Computed values

Compound & Symmetry & Theory & E$_{mix}$ (ref. SrCaZnAs$_2$ and SrCaZnBi$_2$, both Cmc21) [meV/atom] \\
\hline
SrCaZnBiAs & Cmc21 & BEEF-vdW & 3.485 \\
BiZn$_2$Ca$_2$Sr$_2$As$_3$ & Cm, No. 8 & r2SCAN+D3(BJ)-ATM & 12.64 \\
Bi$_3$Zn$_2$Ca$_2$Sr$_2$As & Cm, No. 8 & r2SCAN+D3(BJ)-ATM & 8.123 \\